Task: estimate the r²SCAN+rVV10 result for Bi3SbTe6 [R-3m].
Answer: a-axis lattice thermal conductivity at 300 K (r2SCAN, phonon BTE) 1.57 W/m·K, lattice contribution to the thermal conductivity along b at 300 K (Boltzmann transport, r2SCAN meta-GGA) 1.57 W/m·K, κL,c(300 K) from DFT (r2SCAN) + phonon BTE 0.59 W/m·K, phonon mean-free-path at a normalised accumulated thermal conductivity of 0.5 at 300 K (Peierls–Boltzmann equation, r²SCAN) 32.2 nm, isotropic average of the lattice thermal conductivity tensor at 300 K without isotopic disorder (phonon Boltzmann equation, r2SCAN meta-GGA) 1.25 W/m·K and four-phonon (4ph) share of scattering among the phonons responsible for heat transport at 300 K from the Peierls–Boltzmann equation in r2SCAN 6.6 %
When Bi1.5Sb0.5Te3 (alloy, R-3m) is measured, the thermal conductivity is 0.79 W/(m K) (single crystal, in the basal plane, 298 K, lattice part, p-type).

Q: What does r2SCAN give for scheelite-type ZrGeO4?
A: The a-axis lattice thermal conductivity at 300 K (r2SCAN, phonon BTE) is 15.15 W/m·K, the lattice contribution to the thermal conductivity along b at 300 K (Boltzmann transport, r2SCAN meta-GGA) is 15.15 W/m·K, the κL,c(300 K) from DFT (r2SCAN) + phonon BTE is 9.52 W/m·K, the phonon mean-free-path at a normalised accumulated thermal conductivity of 0.5 at 300 K (Peierls–Boltzmann equation, r²SCAN) is 33.7 nm, the isotropic average of the lattice thermal conductivity tensor at 300 K without isotopic disorder (phonon Boltzmann equation, r2SCAN meta-GGA) is 13.57 W/m·K and the four-phonon (4ph) share of scattering among the phonons responsible for heat transport at 300 K from the Peierls–Boltzmann equation in r2SCAN is 1.9 %.

Q: What does r2SCAN give for Y6MnSi2S14 [P3] (remark: without scattering by spins)?
A: The a-axis lattice thermal conductivity at 300 K (r2SCAN, phonon BTE) is 1.87 W/m·K, the lattice contribution to the thermal conductivity along b at 300 K (Boltzmann transport, r2SCAN meta-GGA) is 1.87 W/m·K, the κL,c(300 K) from DFT (r2SCAN) + phonon BTE is 2.13 W/m·K, the isotropic average of the lattice thermal conductivity tensor at 300 K without isotopic disorder (phonon Boltzmann equation, r2SCAN meta-GGA) is 1.97 W/m·K and the r2SCAN-BTE phonon thermal conductivity at 300 K, maximised over all directions is 2.13 W/m·K.

Q: What does r2SCAN give for CsGaS2-mC16?
A: The a-axis lattice thermal conductivity at 300 K (r2SCAN, phonon BTE) is 0.94 W/m·K, the lattice contribution to the thermal conductivity along b at 300 K (Boltzmann transport, r2SCAN meta-GGA) is 0.46 W/m·K, the κL,c(300 K) from DFT (r2SCAN) + phonon BTE is 3.55 W/m·K, the phonon mean-free-path at a normalised accumulated thermal conductivity of 0.5 at 300 K (Peierls–Boltzmann equation, r²SCAN) is 8.7 nm, the isotropic average of the lattice thermal conductivity tensor at 300 K without isotopic disorder (phonon Boltzmann equation, r2SCAN meta-GGA) is 1.55 W/m·K and the four-phonon (4ph) share of scattering among the phonons responsible for heat transport at 300 K from the Peierls–Boltzmann equation in r2SCAN is 22.0 %.

Q: What does r2SCAN give for monoclinic Y2MoO6?
A: The a-axis lattice thermal conductivity at 300 K (r2SCAN, phonon BTE) is 2.83 W/m·K, the lattice contribution to the thermal conductivity along b at 300 K (Boltzmann transport, r2SCAN meta-GGA) is 2.54 W/m·K, the κL,c(300 K) from DFT (r2SCAN) + phonon BTE is 3.50 W/m·K, the phonon mean-free-path at a normalised accumulated thermal conductivity of 0.5 at 300 K (Peierls–Boltzmann equation, r²SCAN) is 18.9 nm, the isotropic average of the lattice thermal conductivity tensor at 300 K without isotopic disorder (phonon Boltzmann equation, r2SCAN meta-GGA) is 3.02 W/m·K and the four-phonon (4ph) share of scattering among the phonons responsible for heat transport at 300 K from the Peierls–Boltzmann equation in r2SCAN is 5.0 %.

Q: What does r²SCAN+rVV10 give for MgZn2P2 [P-3m1]?
A: The a-axis lattice thermal conductivity at 300 K (r2SCAN, phonon BTE) is 4.35 W/m·K, the lattice contribution to the thermal conductivity along b at 300 K (Boltzmann transport, r2SCAN meta-GGA) is 4.35 W/m·K, the κL,c(300 K) from DFT (r2SCAN) + phonon BTE is 3.06 W/m·K, the phonon mean-free-path at a normalised accumulated thermal conductivity of 0.5 at 300 K (Peierls–Boltzmann equation, r²SCAN) is 22.7 nm, the isotropic average of the lattice thermal conductivity tensor at 300 K without isotopic disorder (phonon Boltzmann equation, r2SCAN meta-GGA) is 3.98 W/m·K and the four-phonon (4ph) share of scattering among the phonons responsible for heat transport at 300 K from the Peierls–Boltzmann equation in r2SCAN is 10.0 %.

Task: estimate the r2SCAN result for wolframite InTaO4 [P2/c].
Answer: a-axis lattice thermal conductivity at 300 K (r2SCAN, phonon BTE) 12.72 W/m·K, lattice contribution to the thermal conductivity along b at 300 K (Boltzmann transport, r2SCAN meta-GGA) 9.54 W/m·K, κL,c(300 K) from DFT (r2SCAN) + phonon BTE 16.02 W/m·K, phonon mean-free-path at a normalised accumulated thermal conductivity of 0.5 at 300 K (Peierls–Boltzmann equation, r²SCAN) 49.0 nm, isotropic average of the lattice thermal conductivity tensor at 300 K without isotopic disorder (phonon Boltzmann equation, r2SCAN meta-GGA) 12.77 W/m·K and four-phonon (4ph) share of scattering among the phonons responsible for heat transport at 300 K from the Peierls–Boltzmann equation in r2SCAN 3.6 %

Task: estimate the r2SCAN result for Ti8O13 [R-3].
Answer: a-axis lattice thermal conductivity at 300 K (r2SCAN, phonon BTE) 2.48 W/m·K, lattice contribution to the thermal conductivity along b at 300 K (Boltzmann transport, r2SCAN meta-GGA) 2.48 W/m·K, κL,c(300 K) from DFT (r2SCAN) + phonon BTE 2.81 W/m·K, phonon mean-free-path at a normalised accumulated thermal conductivity of 0.5 at 300 K (Peierls–Boltzmann equation, r²SCAN) 27.4 nm, isotropic average of the lattice thermal conductivity tensor at 300 K without isotopic disorder (phonon Boltzmann equation, r2SCAN meta-GGA) 2.59 W/m·K and four-phonon (4ph) share of scattering among the phonons responsible for heat transport at 300 K from the Peierls–Boltzmann equation in r2SCAN 7.0 %

Q: What does r²SCAN+rVV10 give for CdAlSbS [R3m]?
A: The a-axis lattice thermal conductivity at 300 K (r2SCAN, phonon BTE) is 10.56 W/m·K, the lattice contribution to the thermal conductivity along b at 300 K (Boltzmann transport, r2SCAN meta-GGA) is 10.56 W/m·K, the κL,c(300 K) from DFT (r2SCAN) + phonon BTE is 8.82 W/m·K, the phonon mean-free-path at a normalised accumulated thermal conductivity of 0.5 at 300 K (Peierls–Boltzmann equation, r²SCAN) is 101.5 nm, the isotropic average of the lattice thermal conductivity tensor at 300 K without isotopic disorder (phonon Boltzmann equation, r2SCAN meta-GGA) is 10.20 W/m·K and the four-phonon (4ph) share of scattering among the phonons responsible for heat transport at 300 K from the Peierls–Boltzmann equation in r2SCAN is 17.8 %.

Task: estimate the r2SCAN result for NaGdTi2O6 [Pmn21] (remark: without scattering by spins).
Answer: a-axis lattice thermal conductivity at 300 K (r2SCAN, phonon BTE) 4.03 W/m·K, lattice contribution to the thermal conductivity along b at 300 K (Boltzmann transport, r2SCAN meta-GGA) 2.99 W/m·K, κL,c(300 K) from DFT (r2SCAN) + phonon BTE 3.21 W/m·K, isotropic average of the lattice thermal conductivity tensor at 300 K without isotopic disorder (phonon Boltzmann equation, r2SCAN meta-GGA) 3.43 W/m·K and r2SCAN-BTE phonon thermal conductivity at 300 K, maximised over all directions 4.03 W/m·K

Q: What does r²SCAN+rVV10 give for CuIn2PSe2 [I-4m2]?
A: The a-axis lattice thermal conductivity at 300 K (r2SCAN, phonon BTE) is 10.35 W/m·K, the lattice contribution to the thermal conductivity along b at 300 K (Boltzmann transport, r2SCAN meta-GGA) is 10.35 W/m·K, the κL,c(300 K) from DFT (r2SCAN) + phonon BTE is 7.69 W/m·K, the phonon mean-free-path at a normalised accumulated thermal conductivity of 0.5 at 300 K (Peierls–Boltzmann equation, r²SCAN) is 292.0 nm, the isotropic average of the lattice thermal conductivity tensor at 300 K without isotopic disorder (phonon Boltzmann equation, r2SCAN meta-GGA) is 9.52 W/m·K and the four-phonon (4ph) share of scattering among the phonons responsible for heat transport at 300 K from the Peierls–Boltzmann equation in r2SCAN is 23.9 %.

Q: What does r2SCAN give for CaGeO3 perovskite [Pnma]?
A: The a-axis lattice thermal conductivity at 300 K (r2SCAN, phonon BTE) is 8.85 W/m·K, the lattice contribution to the thermal conductivity along b at 300 K (Boltzmann transport, r2SCAN meta-GGA) is 9.24 W/m·K, the κL,c(300 K) from DFT (r2SCAN) + phonon BTE is 8.38 W/m·K, the phonon mean-free-path at a normalised accumulated thermal conductivity of 0.5 at 300 K (Peierls–Boltzmann equation, r²SCAN) is 31.3 nm, the isotropic average of the lattice thermal conductivity tensor at 300 K without isotopic disorder (phonon Boltzmann equation, r2SCAN meta-GGA) is 8.94 W/m·K and the four-phonon (4ph) share of scattering among the phonons responsible for heat transport at 300 K from the Peierls–Boltzmann equation in r2SCAN is 6.6 %.

Q: What does r²SCAN+rVV10 give for Mg2HgS3 [Fdd2]?
A: The a-axis lattice thermal conductivity at 300 K (r2SCAN, phonon BTE) is 1.60 W/m·K, the lattice contribution to the thermal conductivity along b at 300 K (Boltzmann transport, r2SCAN meta-GGA) is 1.70 W/m·K, the κL,c(300 K) from DFT (r2SCAN) + phonon BTE is 1.65 W/m·K, the phonon mean-free-path at a normalised accumulated thermal conductivity of 0.5 at 300 K (Peierls–Boltzmann equation, r²SCAN) is 17.0 nm, the isotropic average of the lattice thermal conductivity tensor at 300 K without isotopic disorder (phonon Boltzmann equation, r2SCAN meta-GGA) is 1.67 W/m·K and the four-phonon (4ph) share of scattering among the phonons responsible for heat transport at 300 K from the Peierls–Boltzmann equation in r2SCAN is 22.4 %.

Q: What does r2SCAN give for MgHfO3 [R3c]?
A: The a-axis lattice thermal conductivity at 300 K (r2SCAN, phonon BTE) is 11.36 W/m·K, the lattice contribution to the thermal conductivity along b at 300 K (Boltzmann transport, r2SCAN meta-GGA) is 11.36 W/m·K, the κL,c(300 K) from DFT (r2SCAN) + phonon BTE is 13.54 W/m·K, the phonon mean-free-path at a normalised accumulated thermal conductivity of 0.5 at 300 K (Peierls–Boltzmann equation, r²SCAN) is 72.9 nm, the isotropic average of the lattice thermal conductivity tensor at 300 K without isotopic disorder (phonon Boltzmann equation, r2SCAN meta-GGA) is 12.19 W/m·K and the four-phonon (4ph) share of scattering among the phonons responsible for heat transport at 300 K from the Peierls–Boltzmann equation in r2SCAN is 4.0 %.

Task: estimate the r2SCAN result for AgMn4Se8 [F-43m] (remark: without scattering by electrons or spins; metallic, and in good metals electrons carry most of the heat; the lattice part leaves out scattering by electrons, so may be too high).
Answer: a-axis lattice thermal conductivity at 300 K (r2SCAN, phonon BTE) 2.77 W/m·K, lattice contribution to the thermal conductivity along b at 300 K (Boltzmann transport, r2SCAN meta-GGA) 2.77 W/m·K, κL,c(300 K) from DFT (r2SCAN) + phonon BTE 2.77 W/m·K, isotropic average of the lattice thermal conductivity tensor at 300 K without isotopic disorder (phonon Boltzmann equation, r2SCAN meta-GGA) 2.80 W/m·K and r2SCAN-BTE phonon thermal conductivity at 300 K, maximised over all directions 2.77 W/m·K

Q: What does r2SCAN give for BaSb2O6 [P-31m]?
A: The a-axis lattice thermal conductivity at 300 K (r2SCAN, phonon BTE) is 10.65 W/m·K, the lattice contribution to the thermal conductivity along b at 300 K (Boltzmann transport, r2SCAN meta-GGA) is 10.65 W/m·K, the κL,c(300 K) from DFT (r2SCAN) + phonon BTE is 3.94 W/m·K, the phonon mean-free-path at a normalised accumulated thermal conductivity of 0.5 at 300 K (Peierls–Boltzmann equation, r²SCAN) is 24.9 nm, the isotropic average of the lattice thermal conductivity tensor at 300 K without isotopic disorder (phonon Boltzmann equation, r2SCAN meta-GGA) is 8.48 W/m·K and the four-phonon (4ph) share of scattering among the phonons responsible for heat transport at 300 K from the Peierls–Boltzmann equation in r2SCAN is 6.4 %.

Task: estimate the r2SCAN result for PbGe2O6 [P-31m].
Answer: a-axis lattice thermal conductivity at 300 K (r2SCAN, phonon BTE) 19.41 W/m·K, lattice contribution to the thermal conductivity along b at 300 K (Boltzmann transport, r2SCAN meta-GGA) 19.41 W/m·K, κL,c(300 K) from DFT (r2SCAN) + phonon BTE 18.54 W/m·K, phonon mean-free-path at a normalised accumulated thermal conductivity of 0.5 at 300 K (Peierls–Boltzmann equation, r²SCAN) 90.5 nm, isotropic average of the lattice thermal conductivity tensor at 300 K without isotopic disorder (phonon Boltzmann equation, r2SCAN meta-GGA) 19.38 W/m·K and four-phonon (4ph) share of scattering among the phonons responsible for heat transport at 300 K from the Peierls–Boltzmann equation in r2SCAN 2.6 %

Task: estimate the r2SCAN result for YScO2(O2) [C2/m].
Answer: a-axis lattice thermal conductivity at 300 K (r2SCAN, phonon BTE) 14.62 W/m·K, lattice contribution to the thermal conductivity along b at 300 K (Boltzmann transport, r2SCAN meta-GGA) 13.60 W/m·K, κL,c(300 K) from DFT (r2SCAN) + phonon BTE 10.32 W/m·K, phonon mean-free-path at a normalised accumulated thermal conductivity of 0.5 at 300 K (Peierls–Boltzmann equation, r²SCAN) 28.7 nm, isotropic average of the lattice thermal conductivity tensor at 300 K without isotopic disorder (phonon Boltzmann equation, r2SCAN meta-GGA) 12.84 W/m·K and four-phonon (4ph) share of scattering among the phonons responsible for heat transport at 300 K from the Peierls–Boltzmann equation in r2SCAN 3.2 %

Task: estimate the r2SCAN result for Cu2CdGeSe3S [Cm].
Answer: a-axis lattice thermal conductivity at 300 K (r2SCAN, phonon BTE) 4.41 W/m·K, lattice contribution to the thermal conductivity along b at 300 K (Boltzmann transport, r2SCAN meta-GGA) 3.91 W/m·K, κL,c(300 K) from DFT (r2SCAN) + phonon BTE 4.04 W/m·K, phonon mean-free-path at a normalised accumulated thermal conductivity of 0.5 at 300 K (Peierls–Boltzmann equation, r²SCAN) 160.3 nm, isotropic average of the lattice thermal conductivity tensor at 300 K without isotopic disorder (phonon Boltzmann equation, r2SCAN meta-GGA) 4.01 W/m·K and four-phonon (4ph) share of scattering among the phonons responsible for heat transport at 300 K from the Peierls–Boltzmann equation in r2SCAN 15.2 %

Task: estimate the r2SCAN result for Cu2HgGeSeS3 [Cm].
Answer: a-axis lattice thermal conductivity at 300 K (r2SCAN, phonon BTE) 1.87 W/m·K, lattice contribution to the thermal conductivity along b at 300 K (Boltzmann transport, r2SCAN meta-GGA) 1.71 W/m·K, κL,c(300 K) from DFT (r2SCAN) + phonon BTE 1.32 W/m·K, phonon mean-free-path at a normalised accumulated thermal conductivity of 0.5 at 300 K (Peierls–Boltzmann equation, r²SCAN) 58.9 nm, isotropic average of the lattice thermal conductivity tensor at 300 K without isotopic disorder (phonon Boltzmann equation, r2SCAN meta-GGA) 1.55 W/m·K and four-phonon (4ph) share of scattering among the phonons responsible for heat transport at 300 K from the Peierls–Boltzmann equation in r2SCAN 21.7 %

Q: What does r²SCAN+rVV10 give for AlSiCN [P3m1]?
A: The a-axis lattice thermal conductivity at 300 K (r2SCAN, phonon BTE) is 345.18 W/m·K, the lattice contribution to the thermal conductivity along b at 300 K (Boltzmann transport, r2SCAN meta-GGA) is 345.18 W/m·K, the κL,c(300 K) from DFT (r2SCAN) + phonon BTE is 237.84 W/m·K, the phonon mean-free-path at a normalised accumulated thermal conductivity of 0.5 at 300 K (Peierls–Boltzmann equation, r²SCAN) is 473.1 nm, the isotropic average of the lattice thermal conductivity tensor at 300 K without isotopic disorder (phonon Boltzmann equation, r2SCAN meta-GGA) is 317.66 W/m·K and the four-phonon (4ph) share of scattering among the phonons responsible for heat transport at 300 K from the Peierls–Boltzmann equation in r2SCAN is 1.7 %.

Task: estimate the r2SCAN result for Sc6WO12 [R-3].
Answer: a-axis lattice thermal conductivity at 300 K (r2SCAN, phonon BTE) 5.42 W/m·K, lattice contribution to the thermal conductivity along b at 300 K (Boltzmann transport, r2SCAN meta-GGA) 5.42 W/m·K, κL,c(300 K) from DFT (r2SCAN) + phonon BTE 7.03 W/m·K, phonon mean-free-path at a normalised accumulated thermal conductivity of 0.5 at 300 K (Peierls–Boltzmann equation, r²SCAN) 50.9 nm, isotropic average of the lattice thermal conductivity tensor at 300 K without isotopic disorder (phonon Boltzmann equation, r2SCAN meta-GGA) 5.97 W/m·K and four-phonon (4ph) share of scattering among the phonons responsible for heat transport at 300 K from the Peierls–Boltzmann equation in r2SCAN 7.9 %

Task: estimate the r²SCAN+rVV10 result for Ca2GeO4 [Pnma].
Answer: a-axis lattice thermal conductivity at 300 K (r2SCAN, phonon BTE) 5.57 W/m·K, lattice contribution to the thermal conductivity along b at 300 K (Boltzmann transport, r2SCAN meta-GGA) 8.66 W/m·K, κL,c(300 K) from DFT (r2SCAN) + phonon BTE 8.76 W/m·K, phonon mean-free-path at a normalised accumulated thermal conductivity of 0.5 at 300 K (Peierls–Boltzmann equation, r²SCAN) 54.7 nm, isotropic average of the lattice thermal conductivity tensor at 300 K without isotopic disorder (phonon Boltzmann equation, r2SCAN meta-GGA) 7.82 W/m·K and four-phonon (4ph) share of scattering among the phonons responsible for heat transport at 300 K from the Peierls–Boltzmann equation in r2SCAN 3.3 %
When Ca2GeO4 (cunyite, Pnma) is measured, the thermal conductivity is 0.03 W/(cm K), or 3 W/(m K) (298 K, Cr4+-doped laser crystal).

Task: estimate the r²SCAN+rVV10 result for LuOF [P21/c].
Answer: a-axis lattice thermal conductivity at 300 K (r2SCAN, phonon BTE) 5.91 W/m·K, lattice contribution to the thermal conductivity along b at 300 K (Boltzmann transport, r2SCAN meta-GGA) 8.25 W/m·K, κL,c(300 K) from DFT (r2SCAN) + phonon BTE 9.35 W/m·K, phonon mean-free-path at a normalised accumulated thermal conductivity of 0.5 at 300 K (Peierls–Boltzmann equation, r²SCAN) 29.4 nm, isotropic average of the lattice thermal conductivity tensor at 300 K without isotopic disorder (phonon Boltzmann equation, r2SCAN meta-GGA) 7.93 W/m·K and four-phonon (4ph) share of scattering among the phonons responsible for heat transport at 300 K from the Peierls–Boltzmann equation in r2SCAN 8.0 %